amorphous phase of In-Ga-Zn-O with 3:2:1 cation stoichiometry, O atom (bonded to 3 In at 2.00 to 2.16 Å) (the lower in coupling of 2 such), defect-free, melt-quenched sample 1; r2SCAN with semicore states (remark: such values missed their lab check; a learned potential made the glass); ¹⁷O quadrupole coupling constant (C_Q) 5.17 MHz
melt-quenched amorphous InGaZnO4 (quench rate 270 K/ps), O atom (bonded to 1 In, 2 Ga and 1 Zn at 1.87 to 2.32 Å), defect-free, melt-quenched sample 6; DFT (r2SCAN) (remark: such values missed their lab check; a learned potential made the glass); ¹⁷O quadrupole coupling constant (C_Q) -3.53 MHz; asymmetry parameter η of the electric field gradient tensor 0.59
amorphous phase of In-Ga-Zn-O with 1:3:6 cation stoichiometry, O atom (bonded to 2 In and 2 Zn; 3.89 Å from the defect) at an O vacancy (charge 0; the missing O was bonded to 1 Ga and 3 Zn; nearest metals Zn at 1.5 Å, Zn at 1.6 Å, Zn at 1.9 Å, Ga at 2.6 Å and Zn at 3.1 Å); LAK on r2SCAN geometries (remark: such values missed their lab check; a learned potential made the glass; includes a lasting rearrangement of the glass); ¹⁷O quadrupole coupling constant (C_Q) 2.78 MHz
amorphous phase of In-Ga-Zn-O with 2:1:1 cation stoichiometry, O atom (bonded to 1 In, 1 Ga and 2 Zn; 3.67 Å from the defect) at an O vacancy holding one H (charge -1; as H on metal; the missing O was bonded to 1 Ga and 2 Zn; nearest metals Zn at 1.6 Å, Ga at 1.6 Å, Zn at 2.2 Å, Zn at 2.6 Å and In at 3.3 Å); LAK on r2SCAN geometries (remark: such values missed their lab check; a learned potential made the glass; the structure isn't a minimum in HSE06; it may ionize in a larger cell; metals trap two of the electrons, and in HSE06 such forms are almost never as stable as charge +1); ¹⁷O quadrupole coupling constant (C_Q) -3.40 MHz
amorphous phase of In-Ga-Zn-O with 1:2:1 cation stoichiometry, O atom (bonded to 2 In and 2 Zn; 3.90 Å from the defect) at an O vacancy holding two H (charge 0; as two H on metals; the missing O was bonded to 1 In, 2 Ga and 1 Zn; nearest metals Zn at 1.9 Å, Ga at 2.0 Å, In at 2.2 Å, Ga at 3.0 Å and Ga at 3.2 Å); HSE06 on r2SCAN geometries (remark: such values missed their lab check; a learned potential made the glass; includes a lasting rearrangement of the glass); ¹⁷O quadrupole coupling constant (C_Q) -1.81 MHz
amorphous phase of In-Ga-Zn-O with 1:3:2 cation stoichiometry, O atom (bonded to 1 In and 2 Ga at 1.85 to 2.22 Å), defect-free, melt-quenched sample 7; LAK on r2SCAN geometries (remark: such values missed their lab check; a learned potential made the glass); ¹⁷O quadrupole coupling constant (C_Q) 2.82 MHz
amorphous phase of In-Ga-Zn-O with 3:1:2 cation stoichiometry, O atom (bonded to 3 In and 1 Zn at 2.09 to 2.31 Å), defect-free, melt-quenched sample 7; r2SCAN with semicore states (remark: such values missed their lab check; a learned potential made the glass); ¹⁷O quadrupole coupling constant (C_Q) -2.17 MHz
amorphous In-Zn oxide (In:Zn = 2:1), O atom (bonded to 4 In; 3.53 Å from the defect) at interstitial H (charge +1; as a hydroxyl; nearest metals Zn at 2.3 Å, In at 2.6 Å, In at 2.7 Å, In at 2.8 Å and In at 2.8 Å); HSE06 on r2SCAN geometries (remark: such values missed their lab check; a learned potential made the glass); ¹⁷O quadrupole coupling constant (C_Q) -2.10 MHz
amorphous In-Zn oxide (In:Zn = 1:3), O atom (bonded to 3 In and 1 Zn at 1.98 to 2.31 Å), defect-free, quenched sample 2; r2SCAN with semicore states (remark: such values missed their lab check; a learned potential made the glass; the sign means little, as η is near 1); ¹⁷O quadrupole coupling constant (C_Q) 1.60 MHz
amorphous Ga2O3, O atom (bonded to 3 Ga; 3.69 Å from the defect) at an O vacancy holding one H (charge +1; as H on metal; the missing O was bonded to 3 Ga; nearest metals Ga at 1.8 Å, Ga at 2.0 Å, Ga at 2.3 Å, Ga at 3.1 Å and Ga at 3.2 Å); HSE06 on r2SCAN geometries (remark: such values missed their lab check; a learned potential made the glass); ¹⁷O quadrupole coupling constant (C_Q) 5.53 MHz
amorphous In-Ga-Zn oxide (In:Ga:Zn = 2:3:1), O atom (bonded to 3 Ga; 3.21 Å from the defect) at interstitial H (charge -1; as a hydroxyl; nearest metals Ga at 2.5 Å, Ga at 2.7 Å, In at 2.8 Å, In at 3.0 Å and Ga at 3.2 Å); HSE06 on r2SCAN geometries (remark: such values missed their lab check; a learned potential made the glass; it may ionize in a larger cell; metals trap two of the electrons, and in HSE06 such forms are almost never as stable as charge +1); ¹⁷O quadrupole coupling constant (C_Q) 6.10 MHz
amorphous phase of In-Ga-Zn-O with 5:1:6 cation stoichiometry, O atom (bonded to 3 In and 1 Ga; 3.23 Å from the defect) at an O vacancy holding one H (charge +1; as H on metal; the missing O was bonded to 2 In and 2 Zn; nearest metals Zn at 2.0 Å, In at 2.2 Å, Zn at 2.2 Å, In at 2.3 Å and Ga at 3.7 Å); LAK on r2SCAN geometries (remark: such values missed their lab check; a learned potential made the glass); ¹⁷O quadrupole coupling constant (C_Q) 2.64 MHz
amorphous In-Ga-O with In:Ga = 1:2, O atom (bonded to 2 In and 1 Ga; 2.84 Å from the defect) at an O vacancy (charge +2; the missing O was bonded to 2 In and 1 Ga; nearest metals Ga at 2.1 Å, In at 2.4 Å, In at 2.7 Å, Ga at 3.0 Å and Ga at 3.4 Å); LAK on r2SCAN geometries (remark: such values missed their lab check; a learned potential made the glass); ¹⁷O quadrupole coupling constant (C_Q) 4.97 MHz
amorphous In-Ga-Zn oxide (In:Ga:Zn = 10:1:1), O atom (bonded to 4 In at 2.08 to 2.24 Å), defect-free, quenched sample 4; LAK on r2SCAN geometries (remark: such values missed their lab check; a learned potential made the glass); ¹⁷O quadrupole coupling constant (C_Q) -3.17 MHz
amorphous phase of In-Ga-Zn-O with 2:2:1 cation stoichiometry, O atom (bonded to 1 In and 2 Ga at 1.85 to 2.16 Å), defect-free, melt-quenched sample 2; HSE06 on r2SCAN geometries (remark: such values missed their lab check; a learned potential made the glass); ¹⁷O quadrupole coupling constant (C_Q) 5.65 MHz
amorphous phase of In-Ga-Zn-O with 1:1:2 cation stoichiometry, O atom (bonded to 1 In, 1 Ga and 1 Zn; 2.65 Å from the defect) at an O vacancy (charge +2; the missing O was bonded to 2 In and 2 Zn; nearest metals Zn at 2.0 Å, In at 2.4 Å, In at 2.4 Å, Zn at 3.0 Å and Ga at 3.4 Å); DFT (r2SCAN) (remark: such values missed their lab check; a learned potential made the glass; includes a lasting rearrangement of the glass); ¹⁷O quadrupole coupling constant (C_Q) 4.82 MHz; asymmetry parameter η of the electric field gradient tensor 0.29
amorphous In-Ga-Zn oxide (In:Ga:Zn = 4:1:1), O atom (bonded to 2 In and 1 Ga; 1.96 Å from the defect) at interstitial H (charge -1; as a hydroxyl; nearest metals Zn at 2.5 Å, In at 2.8 Å, In at 2.8 Å, Ga at 3.0 Å and Ga at 3.1 Å); LAK on r2SCAN geometries (remark: such values missed their lab check; a learned potential made the glass; it may ionize in a larger cell; metals trap two of the electrons, and in HSE06 such forms are almost never as stable as charge +1); ¹⁷O quadrupole coupling constant (C_Q) 2.93 MHz
amorphous phase of In-Ga-Zn-O with 3:1:1 cation stoichiometry, O atom (bonded to 2 In, 1 Ga and 1 Zn; to 2 In and 1 Ga without the defect; 3.25 Å from the defect) at interstitial H (charge -1; as a hydroxyl; nearest metals In at 2.7 Å, In at 2.7 Å, In at 2.9 Å, In at 3.0 Å and Ga at 3.0 Å); DFT (r2SCAN) (remark: such values missed their lab check; a learned potential made the glass; metals trap two of the electrons, and in HSE06 such forms are almost never as stable as charge +1); ¹⁷O quadrupole coupling constant (C_Q) 3.63 MHz; asymmetry parameter η of the electric field gradient tensor 0.73
amorphous phase of In-Ga-Zn-O with 4:2:3 cation stoichiometry, O atom (bonded to 3 In and 1 Zn; 2.86 Å from the defect) at interstitial H (charge -1; as a hydroxyl; nearest metals Zn at 2.4 Å, Zn at 2.6 Å, Ga at 2.7 Å, In at 2.8 Å and In at 2.8 Å); LAK on r2SCAN geometries (remark: such values missed their lab check; a learned potential made the glass; metals trap two of the electrons, and in HSE06 such forms are almost never as stable as charge +1); ¹⁷O quadrupole coupling constant (C_Q) 2.32 MHz
amorphous In-Ga-O with In:Ga = 1:1, O atom (bonded to 3 In and 1 Ga at 2.11 to 2.20 Å), defect-free, melt-quenched sample 2; r2SCAN with semicore states (remark: such values missed their lab check; a learned potential made the glass); ¹⁷O quadrupole coupling constant (C_Q) -2.52 MHz